First-principles data

| formula | case | method | remark | result |
|---|---|---|---|---|
| amorphous Ga-Zn oxide (Ga:Zn = 5:1) | O atom (bonded to 3 Ga; 3.50 Å from the defect) at interstitial H (charge +1; as a hydroxyl; nearest metals Ga at 2.5 Å, Ga at 2.6 Å, Ga at 3.1 Å, Ga at 3.4 Å and Ga at 3.5 Å) | LAK on r²SCAN geometries | such values missed their lab check; a learned potential made the glass | ¹⁷O quadrupolar coupling constant C_Q 4.67 MHz |
| amorphous In-Ga-Zn oxide (In:Ga:Zn = 1:1:2) | O atom (bonded to 1 Ga and 2 Zn; 3.52 Å from the defect) at an O vacancy (charge 0; the missing O was bonded to 1 In, 1 Ga and 2 Zn; nearest metals Ga at 1.6 Å, In at 1.6 Å, Zn at 2.7 Å, Zn at 2.9 Å and Ga at 3.1 Å) | r2SCAN meta-GGA | such values missed their lab check; a learned potential made the glass | ¹⁷O quadrupolar coupling constant C_Q 4.26 MHz; quadrupole asymmetry parameter η 0.64 |
| amorphous indium gallium zinc oxide with an atomic ratio of In:Ga:Zn = 10:1:1 | O atom (bonded to 4 In; 3.55 Å from the defect) at an O vacancy (charge 0; the missing O was bonded to 3 In; nearest metals In at 2.1 Å, In at 2.2 Å, In at 2.8 Å, In at 3.6 Å and In at 3.6 Å) | r2SCAN meta-GGA | such values missed their lab check; a learned potential made the glass; it may ionize in a larger cell; includes a lasting rearrangement of the glass; the sign means little, as η is near 1 | ¹⁷O quadrupolar coupling constant C_Q -0.91 MHz; quadrupole asymmetry parameter η 0.94 |
| amorphous indium gallium zinc oxide with an atomic ratio of In:Ga:Zn = 5:1:3 | O atom (of a hydroxyl; neighbours Ga at 1.87 Å (which has 4 O), In at 2.18 Å (5 O); H at 0.990 Å; 0.99 Å from the defect) at interstitial H (charge +1; as a hydroxyl; nearest metals In at 2.5 Å, Ga at 2.5 Å, Zn at 2.9 Å, In at 2.9 Å and In at 3.1 Å) | LAK on r²SCAN geometries | such values missed their lab check; a learned potential made the glass; includes a lasting rearrangement of the glass | ¹⁷O quadrupolar coupling constant C_Q 4.74 MHz; quadrupole asymmetry parameter η 0.87 |
| amorphous indium gallium zinc oxide with an atomic ratio of In:Ga:Zn = 5:1:6 | O atom (bonded to 3 In and 1 Zn at 2.01 to 2.55 Å), pristine structure from quench run 6 | r2SCAN meta-GGA | such values missed their lab check; a learned potential made the glass | ¹⁷O quadrupolar coupling constant C_Q 1.03 MHz; quadrupole asymmetry parameter η 0.50 |
| In-Zn-O in the amorphous phase (In:Zn at. ratio 1:1) | O atom (neighbours Zn at 1.97 Å (which has 4 O), In at 2.09 Å (4 O), In at 2.16 Å (6 O), Zn at 2.23 Å (4 O); 2.84 Å from the defect) at an O vacancy (charge 0; the missing O was bonded to 3 In; nearest metals In at 2.0 Å, In at 2.3 Å, In at 2.6 Å, Zn at 3.2 Å and Zn at 3.3 Å) | HSE06 on r²SCAN geometries | such values missed their lab check; a learned potential made the glass; it may ionize in a larger cell | ¹⁷O quadrupolar coupling constant C_Q 3.19 MHz; quadrupole asymmetry parameter η 0.67 |
| amorphous indium gallium zinc oxide with an atomic ratio of In:Ga:Zn = 2:3:1 | O atom (bonded to 1 In and 2 Ga at 1.84 to 2.43 Å), pristine structure from quench run 6 | HSE06 on r²SCAN geometries | such values missed their lab check; a learned potential made the glass | ¹⁷O quadrupolar coupling constant C_Q 6.24 MHz |
| InGaZnO₄ in a low-density amorphous state at 5.24 g/cm³ | O atom (bonded to 2 Ga and 1 Zn; 3.85 Å from the defect) at interstitial H (charge +1; as a hydroxyl; nearest metals Ga at 2.4 Å, In at 2.6 Å, Zn at 2.7 Å, Ga at 2.9 Å and Zn at 3.4 Å) | LAK on r²SCAN geometries | such values missed their lab check; a learned potential made the glass | ¹⁷O quadrupolar coupling constant C_Q 5.06 MHz |